[a mean-field microkinetic model on RPBE//rev-vdW-DF2 (worse than guessing on published processes)] Rh growth on Rh(100) by thermal ALD with alternating pulses of Rh(C₂H₄)₂(acac) and CH₃OH, doses: 10 Pa for 2 s then 100 Pa for 10 s, with 5 s purges, acac: acetylacetonate (remark: this model missed its lab check; the model has no sink for the precursor's carbon, so any that stays limits growth; no growth of Rh; that may be false, as this functional puts deposition too far uphill): net Rh growth per cycle at 100 °C = 0.00 atoms/nm², net Rh growth per cycle at 200 °C = 0.00 atoms/nm², net Rh growth per cycle at 300 °C = 0.00 atoms/nm², net Rh growth per cycle at 400 °C = 0.00 atoms/nm²
[r²SCAN+rVV10] bare Ge(111)-(2×2) surface with adatoms, reaction Si4H10(g) → Si2H5* + Si2H5* (dissociative adsorption; Si2H5 goes to the Ge rest atom and Si2H5 to the Ge adatom) at an adatom and the nearest rest atom (bare Ge and bare Ge), slab model with a 1.66 nm² lateral cell: TS bond distance Si-Ge, shorter of the two bonds formed in the reaction = 2.69 angstrom, distance between Si and Ge at the transition state, the longer of two bonds the reaction forms = 2.79 angstrom, transition-state interatomic distance of the Si–Si bond broken in the reaction = 2.58 angstrom, lower bound on the imaginary vibrational wavenumber of the transition state = 175 cm^-1
[transition-state theory with Eckart tunneling on ωB97M-V//ωB97X-D3(BJ)] gas-phase formation of Rh(CH₃)(CO)₄ and InH(CH₃)₂ from RhH(CO)₄ and In(CH₃)₃ via ligand exchange (remark: not checked against measurements; a far lower saddle may exist): log10(k_∞/cm³ molecule⁻¹ s⁻¹) at 100 °C = -39.5, log10(k_∞/cm³ molecule⁻¹ s⁻¹) at 200 °C = -34.5, log10(k_∞/cm³ molecule⁻¹ s⁻¹) at 300 °C = -31.1, log10(k_∞/cm³ molecule⁻¹ s⁻¹) at 400 °C = -28.7
[DFT (r2SCAN)] amorphous phase of In-Ga-Zn-O with 1:1:4 cation stoichiometry, Zn atom (neighbours O at 2.01, 2.05 and 2.13 Å; H at 1.64 Å; nearest metal Zn at 2.79 Å; 1.64 Å from the defect) at an O vacancy with one H 2.3 Å away (charge 0; as H on metal; the missing O was bonded to 1 In and 3 Zn; the metals nearest to the vacant site are Zn at 1.7 Å, Zn at 1.8 Å, Zn at 1.8 Å, In at 2.3 Å and Ga at 3.6 Å) (remark: a learned potential made the glass; it may ionize in a larger cell; this form is never the stable one in HSE06): local s spin magnetization inside the PAW sphere = -0.005 electrons, p-orbital spin population in the atom's PAW sphere = 0.006 electrons, atomic d spin population ρ_d within the PAW radius = 0.019 electrons
[r²SCAN on r²SCAN+rVV10 geometries] clean (110) surface of GaAs, surface As atom (bonded to 2 Ga and As; 1.0 Å above the adsorbate-free surface's top heavy atom) beside reacted SF6 (split into F3S (with no bond to the surface) and 3 × F (on Ga)), adsorbed at an areal density of 0.74/nm² (remark: other products may be lower): As Bader charge (ground state) = -0.28 e, As Bader charge (core-hole state, incl. hole charge) = -0.43 e
[r²SCAN ΔSCF on r²SCAN+rVV10 geometries] (001)-oriented anatase TiO₂ after surface hydroxylation (4.7 × 10¹⁴ terminal OH groups/cm²), surface O atom (bonded to Ti, and to Ti of the adsorbate; 0.1 Å below the adsorbate-free surface's top heavy atom; one of 2 alike) beside the adsorbed product of the step O-H* + O-Ti(NEt2)3* → (O)2Ti(NEt2)2* + HNEt2 (earlier: Ti(NEt2)4 binds at O-H and loses NEt2 as HNEt2), adsorbed at an areal density of 0.78/nm² (remark: its lab check passed, but had no case like this; the real surface's full reconstruction is left out; the product may have lower forms): O 1s BE (vs. E_vac of the adsorbate-free surface, one-point calibration to experiment) = 535.69 eV, O 1s chemical shift referenced to the substrate's own O 1s line = 0.04 eV, O 1s BE shift from the substrate line (initial-state part only) = -0.20 eV, relaxation contribution to the O 1s chemical shift with respect to the substrate peak = 0.24 eV
[DFT (PBEsol)] α-cristobalite SiO₂(101) surface with 4.9 single silanol groups per nm², band of the rock of CH3 bonded to N (mixed with the antisymmetric N-C stretch of CH3 bonded to N; the 2nd highest in wavenumber of 3 such; 8 modes per cell) at the reacting site after the step Zn-O-H* + Hf(NMe2)4 → Zn-O-Hf(NMe2)3* + HNMe2 (earlier: ZnMe2 binds at O-H and loses Me as CH4, then H2O replaces the grafted group's Me with OH, releasing CH4), computational cell 1.6 nm² in area (remark: not checked against measurements; the product may have lower forms): IR intensity per cell with the field normal to the surface = 14 km/mol
[optB88-vdW on rev-vdW-DF2 geometries] unmodified copper (100), ordered monolayer of the carboxylic acid C12H22O2 (R-COOH → RCOO* + ½ H2, R = undec-10-enyl) (remark: not checked against measurements; a small difference, which magnifies errors): ΔE per added molecule (3.94 → 4.51 molecules/nm², ΔE < 0 favorable) = -2.2 eV, ΔE per added molecule (4.51 → 5.26 molecules/nm², ΔE < 0 favorable) = -2.6 eV
[r²SCAN on HSE06 geometries] bixbyite In2O3 [Ia-3], Mo on In's site, charge +1, spin 1, on the In site with 6 O at a mean 2.19 Å, about C2 symmetry, nucleus: In with 6 O at 2.13 to 2.28 Å, 3.85 Å from the atom with the most spin, mean of 2 alike (remark: rough, as it's sensitive to the k-mesh; the isotropic part lacks core polarization): A_iso(¹¹⁵In) = 27.2 MHz, b(¹¹⁵In) (A∥ = a + 2b) = 0.97 MHz
[dielectric-dependent range-separated hybrid r²SCAN] intralayer Mo interstitial in free-standing monolayer MoSi₂N₄ (remark: the same atoms are lower as another defect; a charge is only barely stable; such values missed their lab check): (0/1−) acceptor level above the valence band = 2.80 eV, (0/1−) acceptor level below the conduction band = 0.05 eV, (0/-1) charge transition level relative to the vacuum level = -3.22 eV
[DFT (r2SCAN)] amorphous gallium-zinc oxide (1:1 Ga:Zn), Zn atom (bonded to 4 O; to 5 O without the defect; 2.42 Å from the defect) at interstitial H (charge -1; as H on metal; nearest metals Zn at 1.6 Å, Zn at 2.2 Å, Zn at 2.4 Å, Zn at 2.8 Å and Ga at 2.8 Å) (remark: such values missed their lab check; a learned potential made the glass; usually not the lowest form at this charge; includes a lasting rearrangement of the glass): ⁶⁷Zn quadrupolar coupling constant C_Q = 36.0 MHz, quadrupolar asymmetry parameter η_Q = 0.30
[BEEF-vdW on rescaled rev-vdW-DF2 geometries] inward diffusion of F at the Ni/Si-terminated NiSi(010) surface, axes b < a < c, 1.7 F atoms/nm², from its most stable site up to 2.15 Å deep to that 2.15 to 4.3 Å deep (remark: not checked against measurements; metastable, as a structure with a displaced host atom lies lower; a lower route may have been missed; the saddle leads to a state with a displaced host atom; not the effective barrier, as the route passes a lower minimum that would trap the atom): energy of the saddle point relative to the starting site, without zero-point energy = 0.69 eV
[DD-PBE0 on HSE06 geometries] monoclinic HfO₂, Ca_Hf-S_O, charge +1, spin 1/2, on the O site with 3 Hf at a mean 2.08 Å, about C1 symmetry, nucleus: O with 3 Hf at 2.07 to 2.27 Å and 1 Ca at 2.33 Å, 3.27 Å from the atom with the most spin (remark: this charge is never the stable one): isotropic hyperfine parameter a for ¹⁷O = -3.28 MHz, ¹⁷O anisotropic hfi parameter (A∥ − a)/2 = -2.36 MHz, ¹⁷O nuclear quadrupole coupling e²Qq/h = 1.73 MHz, site spin magnetisation (Voronoi-cell integration) = 0.016 electrons
[DFT (r2SCAN)] C [Fd-3m], Er substitutional, charge +1 (remark: rough, as its electronic state depends on the k-points; its structure depends on the supercell's size): Er–C distance to the 2 nearest C neighbors = 1.92 angstrom, Er–C stretching force constant for the 2 nearest C neighbors = 33.6 eV/Å², distance from Er to each of its 3rd to 4th closest C neighbors = 2.05 angstrom, Er–C bond-stretching force constant k (3rd–4th closest C atoms) = 23.9 eV/Å²
[DFT (r2SCAN)] (Zn, Ge)-codoped w-GaN with Zn on 16.7% and Ge on 16.7% of cation sites, 0 GPa, one Ga₃₂Zn₈Ge₈N₄₈ quasirandom supercell, lowest of the unconstrained ferroelectric switching paths found, 48 formula units (remark: not checked against measurements): transition-state energy for polarization switching, relative to the initial polar state = 103.0 meV per formula unit
[r²SCAN+rVV10] GaN(10-10), with one NH2 on each top Ga and one H on each top N, reaction N-H* + Ti(NMe2)4 → N-Ti(NMe2)3* + HNMe2 (first ligand exchange), 0.99 nm² cell: saddle-point distance R(H···N) of the bond formed in the reaction = 1.27 angstrom, saddle-point distance R(Ti···N) of the bond formed in the reaction = 2.24 angstrom, TS bond length of the scissile N-H bond = 1.32 angstrom, TS bond length of the scissile Ti-N bond = 2.16 angstrom, lower bound for the imaginary frequency ν‡ at the saddle point = 1173 cm^-1
[r²SCAN+rVV10//rev-vdW-DF2] the reaction AlH2(Cp)* → AlH(Cp)* + H* on Al-terminated D023-ZrAl3(110) (remark: the same calculation in rev-vdW-DF2 missed its lab check): forward activation barrier from the adsorbed reactant = 0.43 eV, energy of the activated complex relative to the reactant in the gas phase = -2.24 eV
[HSE06 on r²SCAN+rVV10 geometries] free-standing (011) slab of polar orthorhombic (Pca21) ZrO₂ with 6 cation layers, c as the polar axis, unpassivated (remark: this method missed its lab check; it may have no barrier to the lower form; only metastable; the k-mesh can miss a band edge): bulk-based ionization potential (IP) of the positive polar face = 6.62 eV, IP (bulk VBM, P⁻ surface) = 7.79 eV
[rev-vdW-DF2] Ga on one Ti site 0.2 Å below the TiN(100) surface: Δz of Ga from the topmost clean-surface atoms (positive outward) = 0.07 angstrom, Ga displacement from the ideal lattice site = 0.24 angstrom, minimum Ga–N interatomic distance = 2.13 angstrom, Bader effective charge of Ga = 1.39 e, largest atomic displacement in the host lattice = 0.05 angstrom
[r²SCAN+rVV10] monoclinic P21/c HfO₂ co-doped with Sr (6.25%) and Mo (6.25%) on the cation sublattice, no applied stress, one SQS realization with cell contents Hf₂₈Sr₂Mo₂O₆₄ (remark: not checked against measurements): K_VRH = 155 GPa, shear modulus (Voigt–Reuss–Hill average) = 88 GPa
[HSE06 on r²SCAN+rVV10 geometries] (Zn, Zr) co-doped layered hexagonal Al₀.₇₅Sc₀.₂₅N with 2.08% Zn and 2.08% Zr on the cation sites, layers held flat, no applied stress, one SQS realization with cell contents Al₃₄Sc₁₂ZrZnN₄₈ (remark: this method missed its lab check): calculated E_g (counting any defect levels) = 3.1 eV
[PBEsol ΔSCF on r²SCAN geometries] monoclinic ZrO2(010) between TiN(001) electrodes with 5.5 more O per nm², O atom (bonded to 1 C at 1.30 Å, 1 Ti at 2.08 Å and 1 Zr at 2.18 Å; bonded to the added C; 1.7 Å into the monoclinic ZrO2(010) from the electrode's outer plane) at interstitial C (1.3 Å outside the electrode's outer plane) in a stack (remark: atoms' shifts narrowly missed their lab check; one small model of the interface): defect-induced shift in the O 1s binding energy of the same atom = 2.66 eV, O 1s binding-energy shift excluding final-state screening, vs. the same atom with no defect = 1.78 eV, final-state component of the O 1s CLS vs. the same atom in the defect-free cell = 0.88 eV
[DD-PBE0 on r²SCAN geometries] an extra Mo atom in amorphous TeO2, charge 0, mean over cells' lowest sites (remark: not checked against measurements; a learned potential made the glass): insertion energy relative to an isolated Mo atom = -6.74 eV
[harmonic transition-state theory on r²SCAN+rVV10//rev-vdW-DF2] dissociation of adsorbed CH₃CH₂CH₂CH₂ into adsorbed CH₃CH₂CH₂CH and H on Si/Ti-terminated C54 TiSi₂(131) (a < b < c setting) (remark: the same calculation in rev-vdW-DF2 missed its lab check on barriers): log10 of the rate constant of the forward reaction in s⁻¹ at 200 °C = 5.5, log10 of the rate constant of the forward reaction in s⁻¹ at 300 °C = 6.9, log10 of the rate constant of the forward reaction in s⁻¹ at 400 °C = 7.8, base-10 logarithm of the per-site reverse rate constant in s⁻¹ at 300 °C and unit coverages = 5.5
[HSE06 on r²SCAN geometries] amorphous phase of In-Ga-Zn-O with 1:3:2 cation stoichiometry, H atom (of a hydroxyl; nearest O at 0.965 and 2.18 Å; its O has Zn at 2.00 Å (which has 5 O), In at 2.26 Å (4 O)) at interstitial H (charge -1; as a hydroxyl; nearest metals Ga at 2.4 Å, Zn at 2.4 Å, In at 2.7 Å, Ga at 3.0 Å and Ga at 3.0 Å) (remark: such values missed their lab check, which had only other elements; a learned potential made the glass; metals trap two of the electrons, and in HSE06 such forms are almost never as stable as charge +1): C_Q (e²qQ/h) of ²H = 0.303 MHz, quadrupolar asymmetry parameter η_Q = 0.02
[DFT (r2SCAN)] amorphous In-Ga oxide (In:Ga = 1:1), O atom (bonded to 3 Ga; 3.69 Å from the defect) at interstitial H (charge -1; as H on metal; nearest metals Ga at 1.7 Å, Ga at 2.0 Å, In at 3.1 Å, In at 3.1 Å and In at 3.3 Å) (remark: not checked against measurements; a learned potential made the glass; usually not the lowest form at this charge; without the cell's charged background, about 0.2 eV higher per unit of positive charge; with the core hole its sign may differ): O 1s XPS binding energy shift (initial-state approximation) referenced to the mean of all O sites in the defect-free film = 0.21 eV, change in the atom's initial-state O 1s binding energy on introducing the defect = -0.53 eV
[HSE06-D3(BJ) on r²SCAN+rVV10 geometries] a bilayer of ZrSSe (S-Zr-Se from the bottom) on PtSe2 midway between AbC AcB and AbC BaC stacking, sites lettered from the bottom, anions in capitals, strained to a common lattice (remark: not checked against measurements; sensitive to the layer spacing, which this method didn't relax): stacking energy ΔE_stack relative to the AbC AcB registry = 16.73 meV per unit cell
[ωB97M-V/SMD//B3LYP-D4] aqueous oxidation of the Si-Si bond of SiH₂F-SiH₃ (a silicon cluster model) by peracetic acid with HF, +3 explicit H2O, [preassociated etchant] = 1 M, stepwise oxidation (remark: this method missed its lab check): electronic part (gas phase) of the Gibbs activation barrier at 25 °C = 56.4 kJ mol⁻¹, ΔΔG‡_solv (continuum model, 25 °C) = -27.1 kJ mol⁻¹, ZPE part of the Gibbs barrier (25 °C) = 0.0 kJ mol⁻¹, finite-temperature enthalpy correction to the Gibbs free energy barrier (without ZPVE) at 25 °C = 0.3 kJ mol⁻¹, ΔG‡ − ΔH‡ at 25 °C (entropic term, −TΔS‡) = 49.1 kJ mol⁻¹
[rev-vdW-DF2] atomic I adsorbed on Si-terminated CoSi2(111) precovered with 0.7 iPr-dad per nm², 1.49 nm² cell, iPr-dad: 1,4-diisopropyl-1,4-diazabutadiene (remark: this method missed its lab check on clean surfaces): energy of adsorption (negative = exothermic) = -2.59 eV
[PBEsol (partly with r²SCAN force constants) + T-matrix and Boltzmann transport] 3C-SiC, point defect Na_C, net charge +2 e, 1 unpaired e⁻, Na relaxed away from the ideal site, free-carrier scattering not included (remark: the same calculation in r2SCAN missed its lab check on dopants that give free carriers; the defect's scattering is probably a little low; leaves out scattering by the defect's spin or reorientation; from a small supercell, whose images affect the defect strongly; rough, as an atom is too loosely held to be harmonic): defect concentration giving Δκ_L/κ_L,0 = −10% at 300 K = 2.3e+18 per cm³, defect concentration giving Δκ_L/κ_L,0 = −50% at 300 K = 3.7e+19 per cm³
[r²SCAN+rVV10] an SnS-type monolayer of SnSiTe2 (Si and Te above, Sn and Te below), lowest form kept from a search in a 2×2 cell, on the polar form's lattice, space group P1 (remark: not checked against measurements; only roughly relaxed, and may have returned to the polar or another known form): E_tot w.r.t. the polar form = 15.00 meV per 4-atom cell, magnitude of the potential step across it = 0.53 V, distance between the top and bottom atomic planes = 2.90 angstrom
[HSE06 on r²SCAN geometries] amorphous indium-zinc oxide (5:1 In:Zn), O atom (bonded to 3 In and 1 Zn; 2.79 Å from the defect) at an O vacancy holding two H (charge +2; as one H on metal and a hydroxyl; the missing O was bonded to 3 In; nearest metals In at 2.0 Å, In at 2.3 Å, In at 2.7 Å, Zn at 2.8 Å and In at 3.5 Å) (remark: such values missed their lab check; a learned potential made the glass): ¹⁷O quadrupole coupling C_Q (eQV_zz/h) = 2.97 MHz